First-principles data

Ga$_{2}$AlP$_{2}$As (P3m1), neutral phosphorus-on-arsenic antisite ($\mathrm{P_{As}}$) (next to 1 Al and 3 Ga), 36-atom cell, from the pure elements by rSCAN (remark: doubtful: it includes the strain energy of another functional's geometry) => formation energy -0.21 eV
LiFeO$_{3}$ (R$\bar{3}$), cobalt substituting for iron ($\mathrm{Co_{Fe}}$), 1 in 8 by r2SCAN => net spin moment of the cell 1 μB, largest spin moment on one atom 2.463 μB
BaIrAs$_{2}$ (Cmcm), (100) surface, 11.5 Å film by PET-OMat-S (machine-learned potential) => surface energy 0.67 J/m²
Pt$_{3}$SSe$_{2}$Te$_{3}$ (Cm), nanosheet, 2 layers by rVV10 => cleavage energy 0.73 J/m²
Hf$_{4}$SSe$_{4}$Te$_{3}$ (P1), neutral selenium vacancy ($\mathrm{V_{Se}}$) (site 2 of 4), 24-atom cell by r²SCAN+D3(BJ) => density of states within about 0.4 eV of the Fermi level 0.310 states/eV per atom
La$_{5}$CoAu$_{2}$ (Pbam) by MACE-MPA-0 (machine-learned potential) (remark: doubtful: it relaxed to a cell whose proportions differ from the given one's by over 8%) => volume 29.5 Å³ per atom
Zr$_{3}$MoV$_{2}$Si$_{3}$ (Amm2) by r2SCAN => density of states within about 0.4 eV of the Fermi level 0.669 states/eV per atom, spin polarisation near the Fermi level 18.66 %, largest spin moment on one atom 1.707 μB
KTlTe2 (I4/mcm) by PET-OMat-S (machine-learned potential) => bulk modulus 15 GPa
Cs2CaCdI6 (P-3m1) by PET-OMat-S (machine-learned potential) => volume 47.3 Å³ per atom
Ba$_{3}$Nb$_{2}$TiO$_{9}$ (P$\bar{3}$m1), neutral niobium vacancy ($\mathrm{V_{Nb}}$), 30-atom cell by PBEsol => density of states within about 0.4 eV of the Fermi level 0.494 states/eV per atom
MgVF$_{6}$ (R$\bar{3}$), neutral magnesium vacancy ($\mathrm{Vac_{Mg}}$), 32-atom cell by r2SCAN => spin polarisation near the Fermi level 99.97 %, net spin moment of the cell 2 μB, largest spin moment on one atom 0.785 μB
Sn$_{2}$WMo$_{2}$S$_{10}$ (P1), neutral sulfur-on-molybdenum antisite ($\mathrm{S_{Mo}}$), 30-atom cell, from the pure elements by rVV10 => formation energy 4.22 eV